Computed values

HfCo₂ (space group Fd3̄m, no. 227), neutral Hf vacancy, cell size N_atoms = 24 by PBE+rVV10L → mean density of states in a window of roughly ±0.4 eV centred on EF 1.260 states/eV per atom, near-EF spin polarization -26.95 %, total spin moment ms of the cell 9.614 Bohr magnetons, highest spin moment of any atom 0.939 Bohr magnetons
Ir₂NiSi₆ (space group C2/m, no. 12), neutral Ni vacancy, cell size N_atoms = 36 by revPBE → mean density of states in a window of roughly ±0.4 eV centred on EF 0.287 states/eV per atom
SnPtSSe₃ (space group P3m1, no. 156), neutral S self-interstitial, cell size N_atoms = 24 by PBE+D3(BJ) → mean density of states in a window of roughly ±0.4 eV centred on EF 0.173 states/eV per atom
Li₄Rh₂HgSi (space group R3m, no. 160), Si-site In, site fraction 1/4 by DFT-PBE → mean density of states in a window of roughly ±0.4 eV centred on EF 0.363 states/eV per atom
MoRu₄ (space group P6̄m2, no. 187) by DFT-PBEsol → mean density of states in a window of roughly ±0.4 eV centred on EF 0.909 states/eV per atom
VTiSi₂ (space group Cmmm, no. 65) by optB88-vdW → mean density of states in a window of roughly ±0.4 eV centred on EF 0.714 states/eV per atom
HfTi₂N₃ (space group I4/mmm, no. 139) by DFT-PBEsol → mean density of states in a window of roughly ±0.4 eV centred on EF 0.369 states/eV per atom
Ti2CO (space group R-3m), Hf substituting for Ti, 25% Hf by DFT-PBEsol → mean density of states in a window of roughly ±0.4 eV centred on EF 0.372 states/eV per atom
CaPd2Ge2 (space group I4/mmm), Ga substituting for Ge, 25% Ga by DFT-PBE → mean density of states in a window of roughly ±0.4 eV centred on EF 0.520 states/eV per atom
CoNiSi₄ (space group Imma, no. 74), neutral Ni vacancy (site 2 of 2), cell size N_atoms = 24 by DFT (LDA) → mean density of states in a window of roughly ±0.4 eV centred on EF 0.263 states/eV per atom
GaAl₅As₂P₄ (space group Cm, no. 8) by DFT-PBE → mean density of states in a window of roughly ±0.4 eV centred on EF 0.222 states/eV per atom
Ti₂TaNbRu₄ (space group R3̄m, no. 166) by vdW-DF-cx → mean density of states in a window of roughly ±0.4 eV centred on EF 1.163 states/eV per atom
Pt2ZnAg (space group P4/mmm) by DFT-PBE → mean density of states in a window of roughly ±0.4 eV centred on EF 0.462 states/eV per atom
Hf₃ZrMo₂N₆ (space group R3, no. 146) by r2SCAN+SOC → mean density of states in a window of roughly ±0.4 eV centred on EF 0.434 states/eV per atom
Fe₂Co₃Ni₃ (space group Fmmm, no. 69), Ni-site Al (next to 6 Co, 4 Fe and 2 Ni), doped with 8.33% aluminum by DFT-PBEsol → mean density of states in a window of roughly ±0.4 eV centred on EF 0.916 states/eV per atom, near-EF spin polarization -43.61 %, total spin moment ms of the cell 45.58 Bohr magnetons, highest spin moment of any atom 2.642 Bohr magnetons
Nb₃SeS₅ (space group Cm, no. 8) by PBE+D3(BJ) (remark: doubtful) → mean density of states in a window of roughly ±0.4 eV centred on EF 0.686 states/eV per atom